interstitial O near the interface of amorphous SiO2 on amorphous InGaZnO4, 1.6 Å into the amorphous SiO2 from interface 2, bonded to 2 O at charge +2, bonded to 2 Si at charge -2 by TASK (remark: one site in one model; a metastable level in HSE06; the defect moves or rebonds away from this site; not converged with the cell's size; the same calculation in HSE06 missed its lab check) -> (0/-1) charge transition level above the VBM of amorphous InGaZnO₄ 1.06 eV, (-1/-2) charge transition level above the VBM of amorphous InGaZnO₄ 1.02 eV